DFT results

ScYC3N6 (Cm, no. 8), superlattice period 1 + 1 by r2SCAN → ρ_calc 3.229 g/cm³, nearest-neighbor distance averaged over all atoms 1.412 angstrom, unit-cell parameter a 13.93 angstrom, unit-cell parameter b 3.660 angstrom, unit-cell edge length c 5.146 angstrom, ∠(a, c) of the conventional cell 95.62 degrees
GaSe, sheet, two layers, parallel, Se over Se by r2SCAN+D3(BJ) → EA 3.73 eV
cubic inverse perovskite Sr3SiO by HSE06 → ΔE_f -1.34 eV per atom
yttrium lutetium silver telluride YLuAg2Te4 (P-3m1, no. 164), superlattice period 2 + 2 by LDA (remark: doubtful: it includes the strain energy of another functional's geometry) → ΔE_f -0.81 eV per atom
Ni2TeSe6 (P-31m) by HSE06 (remark: doubtful: it includes the strain energy of another functional's geometry) → ΔE_f -0.06 eV per atom
WMoSiGe3 (Amm2, no. 38), superlattice period 1 + 1 by HSE06 → ΔE_f -0.15 eV per atom
intermetallic Cd2HfAlPd4 (P4/mmm, no. 123), superlattice period 1 + 1 by HSE06 → V/N 16.6 Å³/atom
PbTlSeBr (R3m) by LDA → calculated energy gap 0.87 eV
Sc3InSe3S3 (R3), 1 + 1 superlattice by PBEsol → direction-averaged hole mass m_h (harmonic mean) 0.473 mₑ
intermetallic Pt2AgIn (P4/mmm, no. 123) by v2-sregTM → calculated energy gap 0.00 eV
MgMnMo2O8 (P2), 1 + 1 superlattice by SCAN+rVV10 → magnetization M 0.42 μB per atom
CuAgP2N4 (P2221), 2 + 2 superlattice by PBEsol → V/N 10.2 Å³/atom
GeSi3 (I-42d, no. 122) by r2SCAN (remark: doubtful) → m_e* 0.27 mₑ
barium copper antimonide BaCuSb (P6_3/mmc, no. 194) by SOGGA → stiffness matrix element C44 32.64 GPa, VRH Poisson's ratio 0.243, longitudinal wave speed c_L in a polycrystal 3.845 km/s, polycrystalline shear wave velocity 2.241 km/s, Debye characteristic temperature from elastic data 244.7 K
AlInGaScN4 (Pm, no. 6), superlattice period 1 + 1 by PET-OMAD-S+D3(BJ) (machine-learned potential) → ΔE_f -0.99 eV per atom
intermetallic SrCaPd2Ga (P2, no. 3), superlattice period 2 + 2 by HSE06 (remark: doubtful: it includes the strain energy of another functional's geometry) → ΔE_f -0.81 eV per atom